Calculated properties

We ran DD-PBE0 on HSE06 geometries on the N-N pair (N_O–N_O) in rutile tin dioxide (P42/mnm, no. 136) (charge +1, spin 1/2, about C1 symmetry, nucleus: Sn with 5 O at 2.05 to 2.10 Å and 1 N at 2.17 Å, 2.95 Å from the atom with the most spin) (remark: this charge is never the stable one) and found that its Voronoi atomic spin population ρ is 0.017 electrons.
We ran DD-RSH-CAM on a Si dopant on a Te site in cubic ordered Mg0.75Cd0.25Te (P-43m, no. 215) (an ordered alloy) and found that its r_min(Si–Te), charge state q = +4 is 2.64 Å, its off-center distance of the Si dopant, charge state +4 is 2.39 Å, its r_min(Si–Cd), charge state q = +2 is 2.49 Å, its off-center distance of the Si dopant, charge state +2 is 2.34 Å, its r_min(Si–Cd), charge state q = 0 is 2.60 Å and its off-center distance of the Si dopant, charge state 0 is 0.10 Å.
When layered hexagonal AlN co-doped with 2.08 cat% Li and 4.17 cat% Si, held flat (stress-free, one quasi-random Al45Si2LiN48 cell) is calculated with r2SCAN+rVV10, the V per cation is 19.29 Å^3 and the c/a is 1.258.
When one Cd atom on free-standing monolayer 1H-MoTe2 with one Mo vacancy is calculated with r2SCAN+rVV10 (remark: this method missed its lab check), the E_ads at the most favorable site, referenced to the isolated atom, positive for binding is 1.80 eV, the E_TS (through-sheet penetration, free atom = 0) is -0.18 eV, the lowest-energy-site energy with respect to bulk cadmium is -0.47 eV, the transition-state energy of through-layer migration, bulk cadmium as reference is 1.15 eV, the relative energy of the deepest site (zero: adatom on pristine sheet) is -1.55 eV and the saddle-point energy for permeation through the sheet, relative to an adatom on the pristine sheet is 0.07 eV.
When the O-Zr pair (O_i–Zr_Y) in cubic yttrium oxide (in its lowest form at each charge) is calculated with DD-r2SCAN (remark: not checked against measurements), the relaxation volume for q = +1, E_F at the VBM is 0.3 Å^3, the trace of the relaxation volume tensor for q = +1, E_F at the CBM is 5.0 Å^3, the minimum dE_f/dε over defect orientations for biaxial tensile strain in the (001) plane, q = +1, E_F at the VBM is -46 meV/%, the maximum dE_f/dε over defect orientations for biaxial tensile strain in the (001) plane, q = +1, E_F at the VBM is 32 meV/%, the minimum ∂E_form/∂ε over orientations, uniaxial tension along [110] with lateral relaxation, charge state +1, Fermi level at E_v is -64 meV/% and the upper limit over orientations of the formation energy vs. tensile strain slope, uniaxial stress along [110], charge +1, Fermi energy at the valence band edge is 45 meV/%.
We ran r2SCAN meta-GGA on the Na-Cl pair (Na_Cd–Cl_Te) in CdTe (cadmium telluride) (charge 0, atom: Te with 3 Cd at 2.79 to 2.81 Å and 1 Na at 3.04 Å, 3.0 Å from the defect) and found that its net Bader charge on Te in the ground state is -0.70 e and its Bader charge difference Δq of Te (defective minus pristine crystal) is -0.09 e.
We ran HSE06 ΔSCF on r2SCAN+rVV10 geometries on a Si atom (in a molecule with no bond to the surface; bonded to N and 3 C) of intact adsorbed SiMe3(NMe2) on hydroxylated α-Al2O3(0001) (15.3 bridging OH/nm²) (coverage 0.73 per nm²) (remark: not checked against measurements) and found that its Si 2p3/2 CLS (reference: Si bonded to N and 3 C in SiMe3(NMe2) vapor) is -0.59 eV.
We ran ωB97X-D3(BJ) on the gas-phase TS for protolytic formation of Ti(CH3O)2F2 from Ti(CH3O)F3 and CH3OH with release of HF (singlet path) and found that its breaking Ti–F bond length is 2.16 Å, its Ti–F Mayer BO (bond being broken) is 0.40, its breaking H–O bond length is 1.22 Å, its H–O Mayer BO (bond being broken) is 0.41, its d(Ti–O) of the forming bond is 1.94 Å and its Mayer's bond order for the nascent titanium-oxygen bond is 0.64.
When H–N bond scission in adsorbed NH to give adatoms on Ru(10-15) precovered with NH at 8.9 nm⁻² (1.35 nm² cell) is calculated with harmonic transition-state theory on r2SCAN+rVV10//rev-vdW-DF2 (remark: the same calculation in rev-vdW-DF2 missed its lab check on clean surfaces' barriers; the layer rearranges into a higher form than its reference, and a lower one may exist), the log10 of the forward rate constant in s⁻¹ at 200 °C is 5.1, the log10 of the forward rate constant in s⁻¹ at 300 °C is 6.5, the log10 of the forward rate constant in s⁻¹ at 400 °C is 7.5 and the 300 °C reverse rate constant per site at unit coverages, log10(k/s⁻¹) is 5.1.
When an O atom (bonded to 1 In and 2 Ga; 2.84 Å from the defect) at an O vacancy holding one H (charge +1; as H on metal; the missing O was bonded to 2 Ga and 1 Zn; nearest metals Ga at 1.7 Å, Zn at 2.2 Å, Ga at 2.9 Å, Ga at 3.0 Å and Zn at 3.3 Å) in amorphous In-Ga-Zn oxide (In:Ga:Zn = 1:2:1) is calculated with r2SCAN meta-GGA (remark: such values missed their lab check; a learned potential made the glass; includes a lasting rearrangement of the glass), the ¹⁷O NMR quadrupolar coupling parameter C_Q is 6.01 MHz and the asymmetry parameter of the nuclear quadrupole interaction is 0.57.
When the Ca-As pair (Ca_Ga–As_N) in GaN (gallium nitride) (charge +2, spin 1/2, about C1 symmetry, nucleus: N with 1 As at 1.88 Å, 2 Ga at 1.95 to 1.96 Å and 1 Ca at 2.22 Å, 1.88 Å from the atom with the most spin) is calculated with PBEsol on HSE06 geometries, the isotropic hyperfine parameter A_iso of ¹⁴N is 2.32 MHz, the ¹⁴N anisotropic hyperfine constant b (A∥ = a + 2b) is 5.07 MHz, the e²Qq/h (¹⁴N) is 3.49 MHz and the Voronoi atomic spin population ρ is 0.098 electrons.
When an In atom (bonded to 6 O; 3.59 Å from the defect) at an O vacancy (charge 0; the missing O was bonded to 4 Zn; nearest metals Zn at 1.7 Å, Zn at 1.7 Å, Zn at 1.8 Å, Zn at 2.4 Å and Zn at 3.2 Å) in a-InZnO (In:Zn = 1:5) is calculated with r2SCAN meta-GGA (remark: such values missed their lab check, which had only other elements; a learned potential made the glass; the sign means little, as η is near 1), the ¹¹⁵In quadrupolar coupling constant C_Q is 192 MHz and the asymmetry parameter of the nuclear quadrupole interaction is 0.96.
We ran DD-PBE0 on HSE06 geometries on Be on Si's site next to N on C's site in 4H-SiC (P63mc) (4H polytype, charge 0, spin 1/2, on the hexagonal site of C and the hexagonal site of Si, about Cs symmetry, nucleus: C with 4 Si at 1.89 to 1.91 Å, 2.98 Å from the atom with the most spin, mean of 2 alike) and found that its ¹³C isotropic hyperfine parameter a_iso is 9.66 MHz, its axial component b of the carbon-13 hyperfine tensor (A∥ = a + 2b) is 6.41 MHz and its Voronoi atomic spin population ρ is 0.057 electrons.
When Si–F bond cleavage in Si(OH)3-F via acid hydrolysis with H3O⁺ in water (1 further explicit water, etchant at 1 mol/L, associative path) is calculated with DLPNO-CCSD(T)/CBS//B3LYP-D4 plus ωB97M-V/SMD solvation (remark: this method missed its lab check; the change with temperature is unreliable; with so few waters the barrier may be far off), the log10 of the pseudo-first-order Eyring rate constant per bond in s⁻¹ at 80 °C and 1 mol/L etchant is -5.8 and the log10 of the pseudo-first-order Eyring rate constant per bond in s⁻¹ at 160 °C and 1 mol/L etchant is -3.7.
When the band of the bend of OH bonded to Hf and Zr (mixed with the Hf-O stretch of OH bonded to Hf and Zr; the lower in wavenumber of 2 such; one mode per cell) at the reacting site after the step O-H* + HfCl4 → O-HfCl3* + HCl on hydroxylated monoclinic ZrO2(-111), with 4.5 bridging OH per nm² (1.3 nm² cell) is calculated with DFT (PBEsol) (remark: such values missed their lab check in r2SCAN+rVV10; the product may have lower forms), the harmonic frequency is 464 cm⁻¹.
We ran HSE06 hybrid DFT on HfO2 (polar orthorhombic, No. 29) doped with Sc and V on 6.25% and 6.25% of the cation sites respectively (stress-free, one quasi-random Hf28Sc2V2O64 cell, single domain, axis 1 the long one and 3 along the polarization as counted from fluorite) (remark: not checked against measurements) and found that its C11 is 247 GPa, its C22 is 377 GPa, its C33 is 382 GPa, its C23 is 122 GPa, its C13 is 66 GPa and its C12 is 97 GPa.
When gaseous BMe2(StBu) (name: (tert-butanethiolato)dimethylborane) is calculated with binary-encounter-Bethe (BEB) theory on Hartree-Fock orbitals with an ωB97M-V threshold (remark: this method missed its lab check), the peak electron-impact TICS is 21.7 Å².
We ran r2SCAN with half a core hole on an O atom (neighbours Ga at 1.86 Å (which has 4 O), Ga at 1.86 Å (5 O), Zn at 2.21 Å (4 O), Zn at 2.27 Å (5 O); 2.61 Å from the defect) at an O vacancy (charge +2; the missing O was bonded to 2 Ga and 1 Zn; nearest metals Zn at 1.5 Å, Ga at 2.1 Å, Ga at 2.9 Å, Zn at 3.1 Å and Ga at 3.3 Å) in a-GaZnO (Ga:Zn = 1:1) (1 eV broadening, energy scale calibrated to ZnO's measured peak) (remark: not checked against measurements; a learned potential made the glass; includes a lasting rearrangement of the glass) and found that its absolute height of the 1st of 3 peaks in the oxygen K-edge absorption spectrum is 1.36 Mb, its X-ray absorption cross-section σ at the 2nd of 3 O K-edge peaks is 1.03 Mb and its O K-edge XANES peak cross-section (peak 3 of 3) is 0.52 Mb.
When one impact of a neutral 25 eV Ne atom on fluorinated m-HfO2(-111) (18.3 F/nm²) (incident along the normal, aimed at a point 0.1 Å from the highest Hf atom, on a line that passes 0.54 Å from F 1.8 Å above the top and 0.10 Å from Hf at the top, slab at 0 K) is calculated with r2SCAN meta-GGA (remark: not checked against measurements; one trajectory, not a mean), the net impact-induced energy change after slab relaxation, counting departed species at rest and taking the unimpacted slab plus free projectile as zero is 2.44 eV.
When an Al atom (in CH3Al; bonded to C, and to 3 O of the surface) of the adsorbed product of the step O-H* + O-AlMe2* → (O)2AlMe* + CH4 (earlier: AlMe3 monomer binds at O-H and loses Me as CH4) on hydroxylated (0001) surface of hexagonal La2O3 with 10.0 OH groups per nm² (coverage 0.83 per nm²) is calculated with PBEsol ΔSCF on r2SCAN+rVV10 geometries (remark: not checked against measurements; one of several forms of this termination; the surface is metastable, as it has a lower form; the product may have lower forms; a little less sure, as it converged slowly), the ΔBE(Al 2p3/2) vs. Al bonded to 3 C in AlMe3(g) is -3.17 eV.
We ran r2SCAN+rVV10 with HSE06 band edges + a hydrogenic model with r2SCAN's band mass on an Ag dopant on a Pb site in B1 lead selenide (remark: spin-orbit coupling matters here, and is left out; less sure for a partly filled d or f shell; this method missed its lab check) and found that its (0/-) CTL above the VBM is 0.00 eV and its (0/-) CTL below the CBM is 0.72 eV.
When cleavage of H2O* into OH* and H* on CsCl-structured RuSi(110) with Ru/Si termination and 13.4 preadsorbed O per nm² (0.97 nm² cell) is calculated with RPBE//rev-vdW-DF2 (remark: the layer has a lower arrangement that the search missed; the surface itself rearranges; the layer rearranges into a higher form than its reference, and a lower one may exist; may include a further rebuilding of the surface; any barrier to entering the layer is left out), the E_a,app (from the gas-phase reactant) is 0.79 eV.
When an O atom (bonded to 2 Ga and 1 Zn; 3.41 Å from the defect) at an O vacancy (charge +2; the missing O was bonded to 1 Ga and 2 Zn; nearest metals Zn at 2.1 Å, Ga at 2.1 Å, Zn at 2.9 Å, In at 2.9 Å and Ga at 3.1 Å) in amorphous InGaZnO4 (cooled at 3 K/ps) is calculated with r2SCAN meta-GGA (remark: such values missed their lab check; a learned potential made the glass; includes a lasting rearrangement of the glass), the ¹⁷O NMR quadrupolar coupling parameter C_Q is 4.54 MHz and the asymmetry parameter of the nuclear quadrupole interaction is 0.52.
We ran HSE06 hybrid DFT on Hf_Al in the Mo(110)/a-Al2O3/Mo(110) stack with 6.2 excess O per nm² (2.3 Å from the electrode's outer plane at interface 1, at a site bonded to 5 O, 8.9×10¹³ per cm²) (remark: one site in one model; a hybrid's energy for a metal is a doubtful reference; not checked against measurements) and found that its formation energy at the electrode's Fermi level (against hcp Hf and fcc Al) is -0.72 eV.